DFT (r2SCAN) predicts that KSr(NH2)3 in #14 has a field gradient Vzz (K) of -1.50 ×10²¹ V/m², a field gradient's asymmetry (K) of 0.27, a quadrupole coupling size (K) of 2.18 MHz, a highest NQR line (K) of 1.10 MHz, a field gradient Vzz (Sr) of -6.20 ×10²¹ V/m² and a field gradient's asymmetry (Sr) of 0.72.

DFT (r2SCAN) gives GdYS3 in #62 a nearest neighbours (Y–S) of 2.73 Å and a nearest neighbours (Gd–S) of 2.76 Å.

DFT (r2SCAN) predicts that La4Rh2Pd in #122 has an elastic constant (C11) of 92.6 GPa, an elastic constant (C12) of 39.3 GPa, an elastic constant (C13) of 42.8 GPa, an elastic constant (C33) of 93.2 GPa, an elastic constant (C44) of 11.9 GPa and an elastic constant (C66) of 10.8 GPa.

r²SCAN shifted to the HSE06 gap+SOC gives orthorhombic Bi2S3 a refractive index at long wavelengths of 3.62, an electronic permittivity of 13.1, a refractive index at 589 nm of 4.67, a birefringence at long wavelengths of 0.369, a birefringence at 589 nm of 0.973 and an onset of direct absorption at 1 per μm of 1.55 eV. Experiment gives it an electronic permittivity of 10.9 (orthorhombic).

DFT (r2SCAN) gives Mn2CoZnN in #123 a reflectance (450 nm) of 40 %, a reflectance (550 nm) of 45 %, a reflectance (633 nm) of 50 % and a reflectance (650 nm) of 51 %.

DFT (r2SCAN) gives V3RuRh4 in #38 a resistivity times mean free path along worst axis of 16.9 ×10⁻¹⁶ Ω m².

hybrid DFT (HSE06) gives Na3PdH4 in Pmn21 a calculated band gap of 0.0 eV.

r²SCAN+U predicts that K3CaPu2O9 in #8 has a magnetisation of 0.050 T.